Computed values

Calculations on InGaAlSb₃ in P6₃mc with r²SCAN yield a B_0 of 50 GPa.